formula	symmetry	case	method	result
Na2LaYO4	C2/m	-	DFT-PBEsol	volume 14.9 Å³ per atom
NbRuO4	Cmmm	-	DFT-PBE	density of states within about 0.2 eV of the Fermi level 0.656 states/eV per atom
SrPbZr2O6	I-42m	+3% uniaxial deformation along [100], cell otherwise fixed	PBE0@PBE	calculated band gap 5.37 eV
Fe2BiAsO6	R3	no spin	DFT-PBEsol	density of states within about 0.2 eV of the Fermi level 0.869 states/eV per atom; energy relative to the ferromagnetic start 400.2 meV per Fe atom